gas-phase dissociation Si(NMe2)3(OiPr) → Si(NMe2)3 + OiPr | PBE0-D3(BJ)//ωB97X-D3(BJ) (remark: not checked against measurements) | bond dissociation energy at 0 K: 4.97 eV
Cu<sub>8</sub>BaAs<sub>4</sub> (space group I4/m), relaxed using the r2SCAN functional | LAK + Boltzmann transport with a constant relaxation time (remark: the same calculation in r2SCAN missed its lab check on Hall coefficients for a constant mean free path; so anisotropic that a polycrystal's value can lie far from the mean) | ordinary weak-field Hall coefficient at 295 K (negative if electron-like) (field along a): 4.82 ×10⁻¹⁰ m³/C | ordinary weak-field Hall coefficient at 295 K (negative if electron-like) (field along c): 10.8 ×10⁻¹⁰ m³/C | ordinary weak-field Hall coefficient at 295 K (negative if electron-like) (averaged over directions): 6.82 ×10⁻¹⁰ m³/C